First-principles data

a T-phase (P42/nmc) ZrO₂ (101) film with 6 layers of metal ions and vacuum on both sides (indexed on a 3.6 × 3.6 × 5.2 Å cell, with 2 H2O taken up on each face, doped with 1 Ti for Zr per 45 Å² cell, dopants in the second cation layer) was studied in r2SCAN+rVV10 (remark: not checked against measurements), where its E_sol (from rutile TiO₂, releasing m-ZrO₂) equals 0.192 eV per Ti. Within r2SCAN+rVV10, an unsupported (111) nanosheet comprising 6 cationic layers of m-Hf₀.₅Zr₀.₅O₂ (P21/c) (Hf and Zr in alternate planes, bare, doped with 1 Ti for Hf per 49 Å² cell, dopants in the second cation layer) (remark: not checked against measurements) is found to have an E_sol (from rutile TiO₂, releasing m-HfO₂) of 0.156 eV per Ti and a doping-induced shift of the dopant-side vacuum level relative to the far-side vacuum level of 0.13 eV.